Calculated properties

PBEsol predicts that Cu2SnTe2S (Cc) has an E<sub>form</sub> of -0.18 eV/atom. r2SCAN gives CsRhS2 (C2/m) a mean atomic volume of 22.4 A^3/atom. PBEsol predicts that a neutral N<sub>P</sub> center (site 2 of 2) in rhombohedral In<sub>3</sub>N<sub>2</sub>P (R3) (24-atom supercell) has a calculated E<sub>gap</sub> (HOMO-LUMO) of 0.000 eV. r2SCAN gives the (11-20) surface of Mg5Zn (P-6m2) (9.4 Å film) an E<sub>vac</sub> − E<sub>F</sub> of 3.51 eV.